Sc3Mg2 (Cmcm) by r2SCAN+rVV10 (remark: the magnetic order is undecided) -> net magnetic moment μ 0.02 μ_B/atom
Zn16NbW7O32 (C2) by r2SCAN+U -> crystallographic density Dx 6.54 g/cm3, ΔE vs. competing phases 145 meV per atom, electronic density of states at the Fermi level N(EF) 0.15 per eV per atom
Sc3GeSe2 (C2/m), (131) surface by r2SCAN+rVV10 -> γ_surf 0.83 J/m^2
3C-SiC (F-43m), interstitial silver atom (Ag_{i}) by the study of a defect in DD-RSH-CAM (with r2SCAN's lattice and size correction) -> distance of the deepest charge transition level from the closer band edge, calculated with DD-RSH-CAM 0.40 eV
PrAgAs2 (P4/nmm) by r2SCAN+rVV10 -> crystallographic density Dx 7.60 g/cm3, ΔE vs. competing phases 13 meV per atom, electronic density of states at the Fermi level N(EF) 0.21 per eV per atom
Ag32Zr8Se31S (Cm) by HSEsol -> calculated electronic band gap 1.84 eV
VS (P63/mmc) by DFT (r2SCAN) -> shear modulus 66 GPa, elastic modulus 162 GPa
PrNiGe (Pnma) by DFT (r2SCAN) -> Fermi velocity (RMS average) 2.48 10⁵ m/s, plasma frequency for light polarized along a 2.60 eV, unscreened plasma frequency along b 3.21 eV, c-axis plasma frequency 2.50 eV